Q: What does HSE06 ΔSCF on r²SCAN+rVV10 geometries give for an O atom (in a molecule with no bond to the surface; bonded to H and S; donating an H bond to O) of intact adsorbed MeSO3H on a-SiO$_2$ (4.1 Si-CH$_3$/nm²) (coverage = 0.69/nm2) (remark: not checked against measurements; one small patch, and a learned potential made the glass)?
A: The core-level O 1s binding-energy shift (relative to O bonded to H and S in gaseous MeSO3H) is -2.02 eV.

Task: estimate the r²SCAN ΔSCF on r²SCAN+rVV10 geometries result for a surface Al atom (bonded to 6 Al, and to Cl of the adsorbate; 0.4 Å above the adsorbate-free surface's top heavy atom) beside reacted SiCl4 (split into Cl3Si (on Al) and Cl (on Al)) on bare Al(111) (coverage 0.91 per nm²) (remark: its lab check passed, but had no case like this; other products may be lower).
Answer: core-level Al 2p3/2 binding energy (from the Fermi level, calibrated to one measured line) 73.01 eV, core-level Al 2p3/2 binding-energy shift (relative to the substrate's own line) 0.36 eV, initial-state part of the Al 2p3/2 shift (relative to the substrate's own line) 0.29 eV and final-state (screening) part of the Al 2p3/2 shift (relative to the substrate's own line) 0.07 eV

Task: estimate the r²SCAN+rVV10 result for the 180° domain wall on the (10$\bar{1}$0) plane in wurtzite Ga$_{0.870}$B$_{0.130}$N (inversion boundary IDB* with zigzag structure, one sample of random alloy disorder on 216 sites).
Answer: mean bond length of Ga (inside a domain) 1.938 Å, mean bond length of B (inside a domain) 1.642 Å, mean bond length of Ga (at the wall) 1.934 Å and mean bond length of B (at the wall) 1.623 Å

Q: What does LDA on r²SCAN+rVV10 geometries give for a freestanding ($\bar{1}$01)-oriented monoclinic ZrO$_2$ (P21/c) thin film with a thickness of 16 cation layers (clean surface) (remark: not checked against measurements)?
A: The surface energy (mean of both faces) is 1.52 J/m², the energy relative to the bulk monoclinic (P21/c) phase is 209.4 meV per cation and the magnitude of the difference between its faces' vacuum levels is 0.00 eV.

Task: estimate the DFT-r2SCAN result for Ru in P63/mmc (in uniaxial strain normal to (0001), lateral lattice held) (remark: past the first instability in r2SCAN).
Answer: lowest phonon frequency (over a small supercell's wavevectors without the translations, negative if imaginary, at 9% tensile strain) -2.46 THz and lowest phonon frequency (over a small supercell's wavevectors without the translations, negative if imaginary, at 15% tensile strain) -4.64 THz

Q: What does RPBE + transition-state theory with r²SCAN vibrations give for NiSi (nickel monosilicide) in No. 62 (ideal stoichiometry) (remark: the same calculation in r2SCAN missed its lab check on diffusion in compounds; a lower path may exist)?
A: The Arrhenius activation energy at 300 °C of the net-transport (not tracer) diffusivity of Ni (along a) is 3.07 eV, the log10 of the net-transport (not tracer) diffusivity of Ni in cm²/s at 100 °C (along a) is -41.8, the log10 of the net-transport (not tracer) diffusivity of Ni in cm²/s at 300 °C (along a) is -27.4 and the log10 of the net-transport (not tracer) diffusivity of Ni in cm²/s at 400 °C (along a) is -23.3.

Task: estimate the transition-state theory on optB88-vdW//r²SCAN+rVV10 result for the reaction MoO2Cl2 → MoO2Cl* + Cl* at a full inhibitor layer of butanethiol (bound by BuSH → C4H9S* + H*; 0.8 per nm²) on clean a-HfO$_2$ surface (1.19 nm² surface unit cell, gas-phase pressure of 10 Pa) (remark: not checked against measurements; an unconfirmed saddle; one patch of a glass that a learned potential made; with estimated vibrations).
Answer: Arrhenius activation energy of the reaction from the adsorbed state (400 °C) 1.07 eV, log10 of the rate constant of the reaction from the adsorbed state in s⁻¹ (400 °C) 5.2, log10 of the reverse rate constant in s⁻¹ (400 °C) 4.0 and log10 of the forward rate per site in s⁻¹, ignoring the reverse reaction (400 °C) 4.1

Task: estimate the DFT-r2SCAN result for an O atom (bonded to 2 In and 1 Zn; to 2 In and 2 Zn without the defect; 3.21 Å from the defect) at interstitial H (charge -1; as a hydroxyl; nearest metals In at 2.5 Å, Zn at 2.7 Å, In at 2.7 Å, In at 2.8 Å and Zn at 3.1 Å) in non-crystalline In–Ga–Zn oxide with [In]:[Ga]:[Zn] = 3:1:1 (remark: such values missed their lab check; a learned potential made the glass; it may ionize in a larger cell; metals trap two of the electrons, and in HSE06 such forms are almost never as stable as charge +1).
Answer: quadrupole coupling C_Q of ¹⁷O 3.44 MHz and field-gradient asymmetry η 0.66

Q: What does DFT-HSE06 give for O_i in a-In-Ga-Zn-O (In:Ga:Zn = 4:1:1) (at a site where it rests at charge 0 as a peroxide ion, with O bonded to In at 2.12 Å, In at 2.29 Å, and O bonded to Ga at 2.07 Å, In at 2.17 Å, In at 2.49 Å, Fermi level at the conduction band minimum, against ½O2) (remark: a learned potential made the glass; not checked against measurements, and a related check on crystals missed; one site in one model)?
A: The formation energy (charge 0) is 0.73 eV.

Q: What does B2GP-PLYP-D3(BJ)//ωB97X-D3(BJ) give for the gas-phase dissociation LaCl2(OMe) → LaCl(OMe) + Cl (remark: not checked against measurements)?
A: The bond dissociation energy at 0 K is 5.26 eV.

Q: What does B2GP-PLYP-D3(BJ)//ωB97X-D3(BJ) give for gaseous InBr3(py) (name: tribromo(pyridine)indium) (remark: not checked against measurements)?
A: The vertical ionization energy is 9.82 eV, the adiabatic ionization energy is 8.99 eV, the vertical electron affinity is 0.69 eV, the adiabatic electron affinity is 1.23 eV and the anion vertical detachment energy is 1.54 eV.

Q: What does DFT-HSE06 give for substitutional Cl at the O site in an amorphous SiO$_2$ stack between TaN(001) electrodes with 4.0 extra O/nm² (mixed Si/Ta site (1 Si, 1 Ta), 2.5 Å from the electrode's outermost plane at interface 1, 8.0×10¹³ cm⁻²) (remark: one site in one model; not checked against measurements)?
A: The formation energy at the electrode's Fermi level (against Cl2 molecules and O2 molecules) is 2.70 eV.

Task: estimate the r²SCAN+rVV10 result for one N2 molecule in non-crystalline SiBCN with 8 atom % H (represented by Si$_{28}$B$_{24}$N$_{54}$C$_8$H$_{10}$) (at one cell's bottleneck, in a ring of 3 Si, 2 B, 1 C and 4 N atoms, centred 1.17 Å from the nearest atom of the undisturbed glass, closest contact N to N 2.26 Å) (remark: not checked against measurements; the glass is a bond-switching model; for the intact gas, which may also react with the glass; counted from a lower form of the glass).
Answer: barrier to permeation (highest point of the easiest path through the glass, relative to the free gas) 4.11 eV, barrier to diffusion (highest point of the easiest path through the glass, relative to the lowest site) 4.32 eV and zero-point correction to the barrier to permeation 0.08 eV

Q: What does HSE06 (relaxed in HSE06) give for interstitial H in amorphous In-Ga-Zn oxide (In:Ga:Zn = 2:3:1) (174-atom sample no. 2, Fermi level at the conduction band minimum, against ½H2) (remark: a learned potential made the glass; not checked against measurements)?
A: The formation energy at the most stable site (charge +1) is -1.33 eV and the formation energy at the most stable site (charge -1, counting only the hydride at -1) is 0.34 eV.

Q: What does r²SCAN+rVV10 give for the reaction Mo(C6H6)2 → C12H11Mo* + H* (by C-H scission) on clean Co(0001) (cell footprint 0.84 nm²) (remark: crowded by its periodic images)?
A: The C-H distance at the transition state (a bond that the reaction breaks) is 1.56 Å, the lower bound on the transition state's imaginary frequency is 870 cm-1 and the zero-point correction to the transition-state energy (relative to the separated reactants) is -0.30 eV.

Q: What does rev-vdW-DF2//r²SCAN+rVV10 give for the etch step (*Si)SiCl3 + Cl(g) → *Si• + SiCl4(g) (Cl• breaking the last Si-Si back bond; once the site has reacted with 2 HCl) on Si(100)-(2×1), with one H on each dimer atom (1.18 nm² cell) (remark: not checked against measurements; its electronic state is in doubt)?
A: The desorption energy of the gaseous product is 0.36 eV.

Q: What does HSE06 on r²SCAN geometries give for an O atom (bonded to 2 Ga and 1 Zn; 2.99 Å from the defect) at an O vacancy holding one H (charge +1; as H on metal; the missing O was bonded to 1 Ga and 3 Zn; nearest metals Ga at 1.7 Å, Zn at 2.1 Å, Zn at 2.1 Å, Zn at 2.3 Å and Ga at 3.0 Å) in non-crystalline In–Ga–Zn oxide with [In]:[Ga]:[Zn] = 1:3:2 (remark: such values missed their lab check; a learned potential made the glass)?
A: The quadrupole coupling C_Q of ¹⁷O is 5.73 MHz.

Q: What does r²SCAN+rVV10 give for an isolated Ge adatom on Mo(110) (remark: not checked against measurements)?
A: The adsorption energy from the free atom (negative if bound) is -5.291 eV.

Task: estimate the rev-vdW-DF2 result for Cl in place of one Ni atom 3.4 Å below the ferromagnetic Ni(100) surface.
Answer: height of Cl above the clean surface's top atoms -3.74 Å, displacement of Cl from the lattice site 0.29 Å, distance from Cl to the nearest Ni 2.32 Å, Bader charge of Cl -0.49 e, change in the slab's magnetic moment -1.1 μB and largest displacement of a host atom 0.12 Å

Task: estimate the ωB97M-V//ωB97X-D3(BJ) result for gaseous Ru(SiH3)(CO)2 (name: dicarbonyl(silyl)ruthenium) (remark: not checked against measurements).
Answer: adiabatic ionization energy (the cation is rearranged) 6.97 eV

Q: What does harmonic transition-state theory on r²SCAN+rVV10//rev-vdW-DF2 give for the conversion of adsorbed ethylcyclopentadiene to surface-bound ethylcyclopentadienyl and atomic hydrogen on Ir(211) (EtCpH: 1-ethylcyclopentadiene) (remark: the same calculation in rev-vdW-DF2 missed its lab check on barriers)?
A: The log10 of the forward rate constant in s⁻¹ (200 °C) is 6.9, the log10 of the forward rate constant in s⁻¹ (300 °C) is 8.0, the log10 of the forward rate constant in s⁻¹ (400 °C) is 8.8, the log10 of the backward rate constant in s⁻¹ (300 °C, per site at unit coverages) is 3.4 and the log10 of the reaction probability per collision from the gas (300 °C) is 0.0.

Task: estimate the ωB97M-V without VV10//ωB97X-D3(BJ) result for gaseous MoF2Cl3 (name: trichlorodifluoromolybdenum).
Answer: dipole moment 0.25 D

Task: estimate the r²SCAN+rVV10 result for the reaction [CH3O]* + Mo(NtBu)2(NMe2)2 → NMe2* + [CH3O]Mo(NtBu)2(NMe2) (Mo(NtBu)2(NMe2)2 = bis(tert-butylimido)bis(dimethylamido)molybdenum) at a full inhibitor layer of trimethoxy(propyl)silane (bound by Si(nPr)(OMe)3 → SiC5H13O2* + CH3O*; 1.7 per nm²) on clean TiN(100) (cell footprint 1.78 nm²) (remark: not checked against measurements; a higher saddle may lie on the way; an unconfirmed saddle; its electronic state is in doubt).
Answer: activation barrier (from the adsorbed state) 1.82 eV

Q: What does PBE0-D3(BJ) give for the gas-phase reaction PtO → Pt + O (remark: not checked against measurements; spin-orbit coupling is treated only roughly; a ground state's spin is unsure)?
A: The reaction enthalpy at 298 K is 347.3 kJ/mol and the reaction entropy at 298 K and 1 bar is 112 J/(mol K).